At the a learned potential, on a structure that the potential relaxed and DFT didn't level, BeSrC (P6₃/mmc) shows a mean atomic volume of the structure optimised with a machine-learned potential and not with DFT of 14.25 Å³/atom, a ΔE_f with both energy and relaxation from an ML potential instead of DFT of 0.234 eV atom⁻¹ and an energy relative to competing phases from a machine-learning potential, on a geometry optimized with the potential but not with DFT of 454 meV/atom.